DFT results

Task: estimate the DFT (r2SCAN) result for LaZnSn2 (space group P4/nmm).
Answer: 5d-projected local density of states at the Fermi level per eV per lanthanum atom 0.57, 4f-projected local density of states at the Fermi level per eV per lanthanum atom 0.095, 3d-projected local density of states at the Fermi level per eV per zinc atom 0.008, 5s-projected local density of states at the Fermi level per eV per tin atom 0.031 and 5p-projected local density of states at the Fermi level per eV per tin atom 0.41

Q: What does r2SCAN+rVV10 give for La8GaBi5 (space group I-4)?
A: The 5d-projected local density of states at the Fermi level per eV per lanthanum atom is 1.00, the 4f-projected local density of states at the Fermi level per eV per lanthanum atom is 0.095, the 4s-projected local density of states at the Fermi level per eV per gallium atom is 0.008, the 4p-projected local density of states at the Fermi level per eV per gallium atom is 0.23, the 6s-projected local density of states at the Fermi level per eV per bismuth atom is 0.008 and the 6p-projected local density of states at the Fermi level per eV per bismuth atom is 0.12.

Task: estimate the DFT (r2SCAN) result for Gd$_3$Ni$_8$Al intermetallic (space group P6$_3$/mmc).
Answer: 5d-projected local density of states at the Fermi level per eV per gadolinium atom 0.39, 4f-projected local density of states at the Fermi level per eV per gadolinium atom 0.020, 3d-projected local density of states at the Fermi level per eV per nickel atom 0.84 and 3p-projected local density of states at the Fermi level per eV per aluminum atom 0.33

Task: estimate the DFT (r2SCAN) result for CaAg4Ga2 (space group R-3m).
Answer: 3d-projected local density of states at the Fermi level per eV per calcium atom 0.34, 4d-projected local density of states at the Fermi level per eV per silver atom 0.059, 4s-projected local density of states at the Fermi level per eV per gallium atom 0.053 and 4p-projected local density of states at the Fermi level per eV per gallium atom 0.64

Task: estimate the DFT (r2SCAN) result for SrLa$_2$Sn$_2$ intermetallic (space group P4/mbm).
Answer: 4d-projected local density of states at the Fermi level per eV per strontium atom 0.29, 5d-projected local density of states at the Fermi level per eV per lanthanum atom 0.39, 4f-projected local density of states at the Fermi level per eV per lanthanum atom 0.054, 5s-projected local density of states at the Fermi level per eV per tin atom 0.002 and 5p-projected local density of states at the Fermi level per eV per tin atom 0.23

Task: estimate the DFT (r2SCAN) result for Y$_{10}$RuCd$_3$ intermetallic (space group P6$_3$/mmc).
Answer: 4d-projected local density of states at the Fermi level per eV per yttrium atom 0.75, 4d-projected local density of states at the Fermi level per eV per ruthenium atom 0.20 and 4d-projected local density of states at the Fermi level per eV per cadmium atom 0.013

Q: What does DFT (r2SCAN) give for NpB2C (space group R-3m)?
A: The 6d-projected local density of states at the Fermi level per eV per neptunium atom is 0.18, the 5f-projected local density of states at the Fermi level per eV per neptunium atom is 0.90, the 2p-projected local density of states at the Fermi level per eV per boron atom is 0.061 and the 2p-projected local density of states at the Fermi level per eV per carbon atom is 0.074.

Q: What does DFT (r2SCAN) give for Sc5NiRu4 (space group P4/mmm)?
A: The 3d-projected local density of states at the Fermi level per eV per scandium atom is 0.36, the 3d-projected local density of states at the Fermi level per eV per nickel atom is 0.26 and the 4d-projected local density of states at the Fermi level per eV per ruthenium atom is 0.43.

Task: estimate the DFT (r2SCAN) result for V5AlC2 (space group Immm).
Answer: 3d-projected local density of states at the Fermi level per eV per vanadium atom 0.67, 3p-projected local density of states at the Fermi level per eV per aluminum atom 0.10 and 2p-projected local density of states at the Fermi level per eV per carbon atom 0.059

Task: estimate the DFT (r2SCAN) result for ZrZnIn intermetallic (space group Cmmm).
Answer: 4d-projected local density of states at the Fermi level per eV per zirconium atom 0.86, 3d-projected local density of states at the Fermi level per eV per zinc atom 0.010, 5s-projected local density of states at the Fermi level per eV per indium atom 0.016 and 5p-projected local density of states at the Fermi level per eV per indium atom 0.21

Q: What does DFT (r2SCAN) give for PtAg$_4$Zn$_5$ intermetallic (space group P4/mmm)?
A: The 5d-projected local density of states at the Fermi level per eV per platinum atom is 0.19, the 4d-projected local density of states at the Fermi level per eV per silver atom is 0.038 and the 3d-projected local density of states at the Fermi level per eV per zinc atom is 0.005.

Task: estimate the DFT (r2SCAN) result for BaMg2ZnIn (space group I4mm).
Answer: 5d-projected local density of states at the Fermi level per eV per barium atom 1.04, 3d-projected local density of states at the Fermi level per eV per zinc atom 0.006, 5s-projected local density of states at the Fermi level per eV per indium atom 0.043 and 5p-projected local density of states at the Fermi level per eV per indium atom 0.93

Q: What does DFT (r2SCAN) give for yttrium rhodium tin arsenide (Y$_3$Rh$_9$Sn$_3$As$_2$) (space group P$\bar{6}$2m)?
A: The 4d-projected local density of states at the Fermi level per eV per yttrium atom is 0.37, the 4d-projected local density of states at the Fermi level per eV per rhodium atom is 0.34, the 5s-projected local density of states at the Fermi level per eV per tin atom is 0.084, the 5p-projected local density of states at the Fermi level per eV per tin atom is 0.19, the 4s-projected local density of states at the Fermi level per eV per arsenic atom is 0.072 and the 4p-projected local density of states at the Fermi level per eV per arsenic atom is 0.23.

Q: What does DFT (r2SCAN) give for Ca$_2$AgZn intermetallic (space group P4/mmm)?
A: The 3d-projected local density of states at the Fermi level per eV per calcium atom is 0.72, the 4d-projected local density of states at the Fermi level per eV per silver atom is 0.033 and the 3d-projected local density of states at the Fermi level per eV per zinc atom is 0.006.

Q: What does DFT (r2SCAN) give for Pd$_4$Pt$_2$Ag intermetallic (space group R$\bar{3}$m)?
A: The 4d-projected local density of states at the Fermi level per eV per palladium atom is 1.41, the 5d-projected local density of states at the Fermi level per eV per platinum atom is 1.48 and the 4d-projected local density of states at the Fermi level per eV per silver atom is 0.078.

Q: What does DFT (r2SCAN) give for YPd3Al9 (space group R32)?
A: The 4d-projected local density of states at the Fermi level per eV per yttrium atom is 0.39, the 4d-projected local density of states at the Fermi level per eV per palladium atom is 0.069 and the 3p-projected local density of states at the Fermi level per eV per aluminum atom is 0.13.

Task: estimate the DFT (r2SCAN) result for Au$_4$Ga$_2$Sn intermetallic (space group R$\bar{3}$m).
Answer: 5d-projected local density of states at the Fermi level per eV per gold atom 0.10, 4s-projected local density of states at the Fermi level per eV per gallium atom 0.12, 4p-projected local density of states at the Fermi level per eV per gallium atom 0.39, 5s-projected local density of states at the Fermi level per eV per tin atom 0.10 and 5p-projected local density of states at the Fermi level per eV per tin atom 0.62

Task: estimate the DFT (r2SCAN) result for LaZnGa$_4$ intermetallic (space group Cmcm).
Answer: 5d-projected local density of states at the Fermi level per eV per lanthanum atom 0.44, 4f-projected local density of states at the Fermi level per eV per lanthanum atom 0.13, 3d-projected local density of states at the Fermi level per eV per zinc atom 0.015, 4s-projected local density of states at the Fermi level per eV per gallium atom 0.076 and 4p-projected local density of states at the Fermi level per eV per gallium atom 0.25

Q: What does DFT (r2SCAN) give for calcium gold tin germanide (Ca$_2$Au$_4$SnGe$_3$) (space group P$\bar{4}$m2)?
A: The 3d-projected local density of states at the Fermi level per eV per calcium atom is 0.25, the 5d-projected local density of states at the Fermi level per eV per gold atom is 0.12, the 5s-projected local density of states at the Fermi level per eV per tin atom is 0.080, the 5p-projected local density of states at the Fermi level per eV per tin atom is 0.39, the 4s-projected local density of states at the Fermi level per eV per germanium atom is 0.059 and the 4p-projected local density of states at the Fermi level per eV per germanium atom is 0.48.

Q: What does DFT (r2SCAN) give for yttrium scandium gold oxide (YSc$_2$AuO) (space group P4/mmm)?
A: The 4d-projected local density of states at the Fermi level per eV per yttrium atom is 0.77, the 3d-projected local density of states at the Fermi level per eV per scandium atom is 1.04, the 5d-projected local density of states at the Fermi level per eV per gold atom is 0.12 and the 2p-projected local density of states at the Fermi level per eV per oxygen atom is 0.010.

Q: What does DFT (r2SCAN) give for BaMg2IrIn (space group P4/mmm)?
A: The 5d-projected local density of states at the Fermi level per eV per barium atom is 1.10, the 5d-projected local density of states at the Fermi level per eV per iridium atom is 0.40, the 5s-projected local density of states at the Fermi level per eV per indium atom is 0.006 and the 5p-projected local density of states at the Fermi level per eV per indium atom is 0.34.

Task: estimate the DFT (r2SCAN) result for half-Heusler ScPtBi.
Answer: 3d-projected local density of states at the Fermi level per eV per scandium atom 0.017, 5d-projected local density of states at the Fermi level per eV per platinum atom 0.00, 6s-projected local density of states at the Fermi level per eV per bismuth atom 0.00 and 6p-projected local density of states at the Fermi level per eV per bismuth atom 0.003

Task: estimate the DFT (r2SCAN) result for RhIr2Pt6 (space group Fmmm).
Answer: 4d-projected local density of states at the Fermi level per eV per rhodium atom 1.66, 5d-projected local density of states at the Fermi level per eV per iridium atom 1.92 and 5d-projected local density of states at the Fermi level per eV per platinum atom 1.13

Q: What does DFT (r2SCAN) give for MgTiCuIn (space group P4mm)?
A: The 3d-projected local density of states at the Fermi level per eV per titanium atom is 0.95, the 3d-projected local density of states at the Fermi level per eV per copper atom is 0.084, the 5s-projected local density of states at the Fermi level per eV per indium atom is 0.063 and the 5p-projected local density of states at the Fermi level per eV per indium atom is 0.25.

Q: What does DFT (r2SCAN) give for nickel silicide (Ni$_4$Si) (space group I4/m)?
A: The 3d-projected local density of states at the Fermi level per eV per nickel atom is 0.96 and the 3p-projected local density of states at the Fermi level per eV per silicon atom is 0.25.

Task: estimate the DFT (r2SCAN) result for hafnium iridium germanide (HfIrGe) (space group P$\bar{6}$2m).
Answer: 5d-projected local density of states at the Fermi level per eV per hafnium atom 0.78, 5d-projected local density of states at the Fermi level per eV per iridium atom 0.51, 4s-projected local density of states at the Fermi level per eV per germanium atom 0.034 and 4p-projected local density of states at the Fermi level per eV per germanium atom 0.15

Task: estimate the DFT (r2SCAN) result for potassium mercury fluoride (KHg$_2$F$_7$) (space group Cmmm).
Answer: 5d-projected local density of states at the Fermi level per eV per mercury atom 0.43 and 2p-projected local density of states at the Fermi level per eV per fluorine atom 0.25

Q: What does DFT (r2SCAN) give for Zr$_6$C$_3$ON$_2$ (space group C2/m)?
A: The 4d-projected local density of states at the Fermi level per eV per zirconium atom is 0.39, the 2p-projected local density of states at the Fermi level per eV per carbon atom is 0.081, the 2p-projected local density of states at the Fermi level per eV per oxygen atom is 0.083 and the 2p-projected local density of states at the Fermi level per eV per nitrogen atom is 0.10.

Task: estimate the DFT (r2SCAN) result for titanium iron oxide (Ti$_4$Fe$_2$O) (space group Fd$\bar{3}$m).
Answer: 3d-projected local density of states at the Fermi level per eV per titanium atom 0.40, 3d-projected local density of states at the Fermi level per eV per iron atom 0.39 and 2p-projected local density of states at the Fermi level per eV per oxygen atom 0.015

Q: What does DFT (r2SCAN) give for W$_5$RhIr$_4$ intermetallic (space group P4/mmm)?
A: The 5d-projected local density of states at the Fermi level per eV per tungsten atom is 0.46, the 4d-projected local density of states at the Fermi level per eV per rhodium atom is 0.29 and the 5d-projected local density of states at the Fermi level per eV per iridium atom is 0.26.

Q: What does r2SCAN+rVV10 give for Ba$_4$GeSeBr$_2$ (space group P2/m)?
A: The 5d-projected local density of states at the Fermi level per eV per barium atom is 0.11, the 4s-projected local density of states at the Fermi level per eV per germanium atom is 0.00, the 4p-projected local density of states at the Fermi level per eV per germanium atom is 0.31, the 4p-projected local density of states at the Fermi level per eV per selenium atom is 0.001 and the 4p-projected local density of states at the Fermi level per eV per bromine atom is 0.004.

Task: estimate the DFT (r2SCAN) result for HfZr2IrAu2Al3 (space group Amm2).
Answer: 5d-projected local density of states at the Fermi level per eV per hafnium atom 0.73, 4d-projected local density of states at the Fermi level per eV per zirconium atom 0.77, 5d-projected local density of states at the Fermi level per eV per iridium atom 0.28, 5d-projected local density of states at the Fermi level per eV per gold atom 0.12 and 3p-projected local density of states at the Fermi level per eV per aluminum atom 0.25